compound  space group  functional  alloy formation enthalpy from the R3m parent compounds BiSbSeTe<sub>2</sub> and BiSbSTe<sub>2</sub> [meV/atom]
Bi3 S1 Sb3 Se2 Te6  Cm  DFT (LDA)  3.197
Bi3 S2 Sb3 Se1 Te6  Cm  PBE+D3(BJ)  2.646